Q: What does PET-OMAD-S (machine-learned potential) give for Pb3SnMgTe5 in R3m (uniaxial [11-20] strain of -3%, laterally clamped)?
A: The E_strain is 6.154 meV per atom and the axial stress under uniaxial loading (tensile positive) is -2.172 GPa.

Task: estimate the rigid-ion Morse (force field) result for lithium chromium oxide in C2/m (biaxially strained by +1.5% in the (001) plane) (remark: doubtful: it relaxed to a cell whose proportions differ from the given one's by over 8%).
Answer: E_strain 4.850 meV per atom and mean biaxial stress (tension positive) 5.767 GPa

Q: What does PET-OMat-S (machine-learned potential) give for TaW3Mo4Ru4Pt4 in Immm ((001)-plane biaxial strain: -4.5%, cell clamped out of plane)?
A: The E_strain is 136.5 meV per atom and the mean biaxial stress (tension positive) is -35.99 GPa.

Q: What does r2SCAN meta-GGA give for ordered In0.25Al0.75As0.125P0.125Sb0.75 in Cm (biaxially strained by -4.5% in the (001) plane)?
A: The E_strain is 47.95 meV per atom and the mean biaxial stress (tension positive) is -6.262 GPa.

Task: estimate the r2SCAN meta-GGA result for antiperovskite Ti3AlN (biaxially strained by +3% in the (111) plane) (remark: doubtful).
Answer: E_strain 15.82 meV per atom

Task: estimate the r2SCAN meta-GGA result for Cu2CdSnTe4 in I-42m (uniaxially strained by -1.5% along [100]).
Answer: E_strain 0.760 meV per atom and axial stress under uniaxial loading (tensile positive) -0.515 GPa

Q: What does PET-MAD-S 1.6 (machine-learned potential) give for LaAlTiO5 in C2/c (biaxially strained by +3% in the (001) plane)?
A: The E_strain is 17.18 meV per atom and the mean biaxial stress (tension positive) is 6.965 GPa.

Q: What does PET-MAD-S 1.6 (machine-learned potential) give for Ge4SPoTe2 in Fmm2 (biaxially strained by +2.4% in the (001) plane)?
A: The E_strain is 7.153 meV per atom and the mean biaxial stress (tension positive) is 1.651 GPa.

Q: What does PET-OMat-S (machine-learned potential) give for C14 TiCr2 in P6_3/mmc (biaxially strained by -3% in the (0001) plane)?
A: The E_strain is 21.92 meV per atom and the mean biaxial stress (tension positive) is -9.259 GPa.

Q: What does GGA-PBEsol give for PtNi in Pmmn (uniaxial [001] strain of +2%, laterally clamped)?
A: The E_strain is 5.744 meV per atom and the axial stress under uniaxial loading (tensile positive) is 6.783 GPa.

Q: What does BEEF-vdW give for BaCaAg2As2 in P-3m1 (+1.5% uniaxial strain along [11-20])?
A: The E_strain is 1.353 meV per atom and the axial stress under uniaxial loading (tensile positive) is 1.146 GPa.

Task: estimate the PET-OMAD-S (machine-learned potential) result for Au12Zn3Cu in Im-3m (biaxially strained by +1.2% in the (001) plane).
Answer: E_strain 1.337 meV per atom and mean biaxial stress (tension positive) 1.099 GPa

Q: What does PET-OMAD-S+D3(BJ) (machine-learned potential) give for cubic boron nitride (+3.6% [110]/[001] shear strain)?
A: The E_strain is 9.754 meV per atom and the shear stress is 15.47 GPa.

Q: What does EAM (force field) give for CoPtCu5 in Cm (biaxially strained by +1% in the (001) plane)?
A: The E_strain is 1.855 meV per atom and the mean biaxial stress (tension positive) is 2.477 GPa.

Task: estimate the PET-OMAD-S+D3(BJ) (machine-learned potential) result for stibnite-type bismuth sulfide (biaxially strained by -1.5% in the (100) plane).
Answer: E_strain 3.353 meV per atom and mean biaxial stress (tension positive) -1.596 GPa

Q: What does GGA-PBEsol give for ordered Sn0.2Ge0.8Se in Immm (uniaxially strained by -1% along [001])?
A: The E_strain is 0.649 meV per atom and the axial stress under uniaxial loading (tensile positive) is -0.865 GPa.

Task: estimate the OFR2 result for Hf2TiRu in P4/mmm (biaxially strained by -1.5% in the (001) plane) (remark: doubtful).
Answer: E_strain 7.103 meV per atom

Task: estimate the PET-MAD-S 1.6 (machine-learned potential) result for Cd5HgS3Te3 in Cm (biaxially strained by -0.8% in the (001) plane).
Answer: E_strain 0.793 meV per atom and mean biaxial stress (tension positive) -0.504 GPa

Task: estimate the GGA-PBEsol result for trititanium aluminide in P6_3/mmc (biaxially strained by -2.4% in the (10-10) plane).
Answer: E_strain 13.45 meV per atom and mean biaxial stress (tension positive) -5.672 GPa

Task: estimate the GGA-PBEsol result for MgScAlTe4 in I-4 (uniaxially strained by +0.5% along [110]).
Answer: E_strain 0.078 meV per atom and axial stress under uniaxial loading (tensile positive) 0.157 GPa

Task: estimate the PET-MAD-S 1.6 (machine-learned potential) result for Ag2ZnGa2S5 in Cm (biaxially strained by -1.5% in the (001) plane).
Answer: E_strain 2.417 meV per atom and mean biaxial stress (tension positive) -1.226 GPa

Q: What does SevenNet-l3i5 (machine-learned potential) give for vacancy-ordered double perovskite Rb2SeBr6 (uniaxial [111] strain of +2.4%, laterally clamped)?
A: The E_strain is 0.960 meV per atom and the axial stress under uniaxial loading (tensile positive) is 0.334 GPa.

Task: estimate the GGA-PBEsol result for ordered In0.25Al0.75P0.25As0.75 in Pmm2 (uniaxially strained by -0.8% along [001]).
Answer: E_strain 0.302 meV per atom and axial stress under uniaxial loading (tensile positive) -0.503 GPa

Q: What does SevenNet-l3i5 (machine-learned potential) give for Ta8Nb3 in C2/m (biaxially strained by -3% in the (001) plane)?
A: The E_strain is 11.95 meV per atom and the mean biaxial stress (tension positive) is -3.690 GPa.

Task: estimate the PET-OMat-S (machine-learned potential) result for Ru2RhNi2Ga5 in R-3m (uniaxially strained by -1% along [0001]).
Answer: E_strain 0.827 meV per atom and axial stress under uniaxial loading (tensile positive) -2.017 GPa

Task: estimate the SevenNet-l3i5 (machine-learned potential) result for Cd2Pb3Sn3S8 in Pmm2 (uniaxially strained by +1% along [100]).
Answer: E_strain 0.368 meV per atom and axial stress under uniaxial loading (tensile positive) 0.475 GPa

Task: estimate the GGA-PBEsol result for ordered ZrMo1.5W0.5O8 in P1 (biaxially strained by +1% in the (001) plane).
Answer: E_strain 1.256 meV per atom and mean biaxial stress (tension positive) 1.877 GPa

Task: estimate the HSE06 hybrid DFT result for φ-AgIn2 in I4/mcm (+1.5% uniaxial strain along [110]) (remark: doubtful: the k-mesh, or the interpolation on it, may be too coarse).
Answer: E_strain -0.213 meV per atom and axial stress under uniaxial loading (tensile positive) -0.131 GPa

Q: What does PET-MAD-S 1.6 (machine-learned potential) give for IrAsTe in Pca21 (-2.25% uniaxial strain along [010], other dimensions held)?
A: The E_strain is 8.379 meV per atom and the axial stress under uniaxial loading (tensile positive) is -6.180 GPa.

Q: What does r2SCAN meta-GGA give for V4CrMn in P4/mmm (biaxially strained by -1.2% in the (100) plane) (remark: doubtful)?
A: The E_strain is 4.694 meV per atom.

Q: What does r2SCAN+D3(BJ) give for ordered Ga0.5Al0.5Se0.875S0.125 in P3m1 (biaxially strained by +3% in the (0001) plane)?
A: The E_strain is 16.12 meV per atom and the mean biaxial stress (tension positive) is 3.373 GPa.

Task: estimate the SevenNet-l3i5 (machine-learned potential) result for La4PdAg3 in Pmm2 (biaxially strained by +0.75% in the (001) plane).
Answer: E_strain 0.418 meV per atom and mean biaxial stress (tension positive) 0.314 GPa